Simulation summary

At the PBE0-D3(BJ)//ωB97X-D3(BJ) level, the gas-phase dissociative ionization e⁻ + BMe2Br → BMe2 + Br⁺ + 2 e⁻ (remark: not checked against measurements) shows a thermochemical threshold E_th(0 K) of 16.26 eV.